First-principles data

| compound | space group | method | result |
|---|---|---|---|
| CaCuSn2 | P21/m | DFT (r2SCAN) | interband ε2 (0.5 eV) 25; interband ε2 (0.75 eV) 17; interband ε2 (1 eV) 13; interband ε2 (1.25 eV) 20; interband ε2 (1.5 eV) 20; interband ε2 (2 eV) 18 |
| AgInGa11 | C2/m | DFT (r2SCAN) | interband ε2 (3 eV) 8.1; interband ε2 (5 eV) 1.8 |